{"compound": "Fr2KPuBr6", "space_group": "Fm-3m", "method": "r²SCAN+rVV10", "nearest-neighbour Pu–Br distance [Å]": 2.84, "nearest-neighbour K–Br distance [Å]": 3.06, "nearest-neighbour Fr–Br distance [Å]": 4.18}
{"compound": "H4N2SO2", "space_group": "Fdd2", "method": "r²SCAN+rVV10", "nearest-neighbour N–H distance [Å]": 1.02, "nearest-neighbour O–S distance [Å]": 1.44}
{"compound": "Ba2MgAu6Si", "space_group": "R-3m", "method": "r2SCAN", "nearest-neighbour Au–Si distance [Å]": 2.46, "nearest-neighbour Mg–Au distance [Å]": 2.67, "nearest-neighbour Ba–Au distance [Å]": 3.57}
{"compound": "C8H14N2O9Sr", "space_group": "C2/c", "method": "r²SCAN+rVV10", "nearest-neighbour O–H distance [Å]": 0.97, "nearest-neighbour C–H distance [Å]": 1.09, "nearest-neighbour C–O distance [Å]": 1.24, "nearest-neighbour C–N distance [Å]": 1.34, "nearest-neighbour Sr–O distance [Å]": 2.52}
{"compound": "Tl2Rh2SnS6", "space_group": "P-31m", "method": "r2SCAN", "nearest-neighbour Rh–S distance [Å]": 2.40, "nearest-neighbour Sn–S distance [Å]": 2.56, "nearest-neighbour Tl–S distance [Å]": 3.21}
{"compound": "C22H20N6O10Zn", "space_group": "P-1", "method": "r²SCAN+rVV10", "nearest-neighbour Zn–N distance [Å]": 2.06}
{"compound": "Ba4Pd3", "space_group": "I-43d", "method": "r2SCAN", "nearest-neighbour Ba–Pd distance [Å]": 3.18}
{"compound": "Rb4Ce3VS8", "space_group": "R-3m", "method": "r²SCAN+rVV10", "nearest-neighbour V–S distance [Å]": 2.68, "nearest-neighbour Ce–S distance [Å]": 2.81, "nearest-neighbour Rb–S distance [Å]": 3.27}
{"compound": "La12ScCo7", "space_group": "R-3", "method": "r2SCAN", "nearest-neighbour La–Co distance [Å]": 2.55, "nearest-neighbour Sc–Co distance [Å]": 2.56}
{"compound": "MgFeV(P2O7)2", "space_group": "P1", "method": "r²SCAN+U", "nearest-neighbour P–O distance [Å]": 1.49, "nearest-neighbour V–O distance [Å]": 1.90, "nearest-neighbour Fe–O distance [Å]": 1.93, "nearest-neighbour Mg–O distance [Å]": 1.97}
{"compound": "LiUAsO", "space_group": "P4/nmm", "method": "r2SCAN", "nearest-neighbour U–O distance [Å]": 2.33, "nearest-neighbour Li–As distance [Å]": 2.57}
{"compound": "Y8PTe4Se3", "space_group": "R-3m", "method": "r²SCAN+rVV10", "nearest-neighbour Y–P distance [Å]": 2.74, "nearest-neighbour Y–Se distance [Å]": 2.84, "nearest-neighbour Y–Te distance [Å]": 3.09}
{"compound": "Ho8CoIn3", "space_group": "P63mc", "method": "r2SCAN", "nearest-neighbour Ho–Co distance [Å]": 2.69, "nearest-neighbour Ho–In distance [Å]": 3.05}
{"compound": "Rb2Dy4Cu4S9", "space_group": "C2/m", "method": "r2SCAN", "nearest-neighbour Cu–S distance [Å]": 2.32, "nearest-neighbour Dy–S distance [Å]": 2.68, "nearest-neighbour Rb–S distance [Å]": 3.22}
{"compound": "LaMg3Co", "space_group": "P21/m", "method": "r2SCAN", "nearest-neighbour La–Co distance [Å]": 2.28, "nearest-neighbour Mg–Co distance [Å]": 2.70}
{"compound": "Mg4Ir7Ge6", "space_group": "Im-3m", "method": "r2SCAN", "nearest-neighbour Ir–Ge distance [Å]": 2.50, "nearest-neighbour Mg–Ir distance [Å]": 2.86}
{"compound": "LaMgGeSi", "space_group": "I41/amd", "method": "r2SCAN", "nearest-neighbour Ge–Si distance [Å]": 2.38, "nearest-neighbour Mg–Ge distance [Å]": 2.81, "nearest-neighbour La–Si distance [Å]": 3.16}
{"compound": "Pb2V3O9", "space_group": "Cc", "method": "r²SCAN+U", "nearest-neighbour V–O distance [Å]": 1.65, "nearest-neighbour Pb–O distance [Å]": 2.39}
{"compound": "Sc6Ni2Au", "space_group": "Immm", "method": "r2SCAN", "smallest nickel–nickel separation d_min [Å]": 2.31, "nearest-neighbour Sc–Ni distance [Å]": 2.56, "nearest-neighbour Sc–Au distance [Å]": 2.81}
{"compound": "C12H10F13IN2S", "space_group": "P-1", "method": "r²SCAN+rVV10", "nearest-neighbour H–N distance [Å]": 1.04, "nearest-neighbour C–H distance [Å]": 1.08, "nearest-neighbour C–F distance [Å]": 1.33, "nearest-neighbour C–N distance [Å]": 1.34, "nearest-neighbour C–S distance [Å]": 1.72, "nearest-neighbour H–I distance [Å]": 2.39}
{"compound": "RbPoS3", "space_group": "P-1", "method": "r²SCAN+rVV10", "smallest sulfur–sulfur separation d_min [Å]": 2.10, "nearest-neighbour Po–S distance [Å]": 2.46, "nearest-neighbour Rb–S distance [Å]": 3.30}
{"compound": "AgAu14Ga", "space_group": "Amm2", "method": "r2SCAN", "nearest-neighbour Au–Ga distance [Å]": 2.86, "smallest gold–gold separation d_min [Å]": 2.87, "nearest-neighbour Ag–Au distance [Å]": 2.88}
{"compound": "Ag3SeF", "space_group": "P21/c", "method": "r2SCAN", "nearest-neighbour Ag–F distance [Å]": 2.36, "nearest-neighbour Ag–Se distance [Å]": 2.66}
{"compound": "Y4PdGa12", "space_group": "Im-3m", "method": "r2SCAN", "nearest-neighbour Pd–Ga distance [Å]": 2.55, "smallest gallium–gallium separation d_min [Å]": 2.76, "nearest-neighbour Y–Ga distance [Å]": 3.03}
{"compound": "CrFe3B2", "space_group": "Fmm2", "method": "r2SCAN", "smallest boron–boron separation d_min [Å]": 2.11, "nearest-neighbour Fe–B distance [Å]": 2.16, "nearest-neighbour Cr–B distance [Å]": 2.17}
{"compound": "RuB", "space_group": "I41md", "method": "r2SCAN", "nearest-neighbour Ru–B distance [Å]": 2.17}
{"compound": "Ti4GeAs7", "space_group": "Pm", "method": "r2SCAN", "nearest-neighbour Ge–As distance [Å]": 2.53, "smallest arsenic–arsenic separation d_min [Å]": 2.56, "nearest-neighbour Ti–As distance [Å]": 2.61, "nearest-neighbour Ti–Ge distance [Å]": 2.64}
{"compound": "SrRhCuSi2", "space_group": "I-4m2", "method": "r2SCAN", "nearest-neighbour Cu–Si distance [Å]": 2.41, "nearest-neighbour Rh–Si distance [Å]": 2.41, "nearest-neighbour Sr–Si distance [Å]": 3.23}
{"compound": "Rb2ZnPd3F12", "space_group": "C2/m", "method": "r2SCAN", "nearest-neighbour Pd–F distance [Å]": 1.93, "nearest-neighbour Zn–F distance [Å]": 1.98, "nearest-neighbour Rb–F distance [Å]": 3.01}
{"compound": "Ca2MnWO6", "space_group": "R3", "method": "r²SCAN+U", "nearest-neighbour W–O distance [Å]": 1.89, "nearest-neighbour Mn–O distance [Å]": 2.09, "nearest-neighbour Ca–O distance [Å]": 2.29}
{"compound": "FeHP2O7", "space_group": "P21/c", "method": "r²SCAN+U", "nearest-neighbour H–O distance [Å]": 1.00, "nearest-neighbour P–O distance [Å]": 1.50, "nearest-neighbour Fe–O distance [Å]": 1.93}
{"compound": "Tl2U3TiO12", "space_group": "R-3m", "method": "r2SCAN", "nearest-neighbour Ti–O distance [Å]": 1.95, "nearest-neighbour U–O distance [Å]": 1.99, "nearest-neighbour Tl–O distance [Å]": 3.02}